r²SCAN on HSE06 geometries run on α-GaN, (O_N–F_i) defect complex, charge +1, spin 1/2, about C1 symmetry, nucleus: Ga with 4 N at 1.94 to 1.95 Å, 1.95 Å from the atom with the most spin (remark: this charge is never the stable one; the isotropic part lacks core polarization; in a test radical the isotropic part was over 25% off the all-electron value) finished: isotropic ⁶⁹Ga hyperfine coupling a = -76.6 MHz, axial ⁶⁹Ga hyperfine coupling b (A∥ = a + 2b) = -2.32 MHz